Calculated properties

Compound & Symmetry & Theory & Result \\
\hline
Ba$_2$TiVO$_6$ & I4/mmm & r2SCAN+U & mean Bader charge (Ba) 1.58 e; mean Bader charge (Ti) 2.34 e; mean Bader charge (V) 2.20 e; mean Bader charge (O) -1.28 e \\
La$_2$Cu$_5$Zn$_{12}$ & R$\bar{3}$m & r2SCAN & mean Bader charge (La) 1.41 e; mean Bader charge (Cu) -0.25 e; mean Bader charge (Zn) -0.13 e \\
La$_2$ScHfP$_4$ & P2/m & r2SCAN & mean Bader charge (La) 1.61 e; mean Bader charge (Sc) 1.71 e; mean Bader charge (Hf) 1.92 e; mean Bader charge (P) -1.71 e \\
LaMgZn$_2$ & P6$_3$/mmc & r2SCAN & mean Bader charge (La) 1.21 e; mean Bader charge (Mg) 1.29 e; mean Bader charge (Zn) -1.25 e \\
TaVMn2 & Pmma & r2SCAN & mean Bader charge (Ta) 0.63 e; mean Bader charge (V) 0.72 e; mean Bader charge (Mn) -0.67 e \\
La$_2$AuAl$_6$Si$_4$ & R$\bar{3}$m & r2SCAN & mean Bader charge (La) 1.44 e; mean Bader charge (Au) -3.94 e; mean Bader charge (Al) 1.82 e; mean Bader charge (Si) -2.46 e \\
AlTi$_7$N$_8$ & Fm$\bar{3}$m & r2SCAN & mean Bader charge (Al) 2.54 e; mean Bader charge (Ti) 1.83 e; mean Bader charge (N) -1.92 e \\
PtF$_4$ & Cmce & r2SCAN+rVV10 & mean Bader charge (Pt) 2.05 e; mean Bader charge (F) -0.51 e \\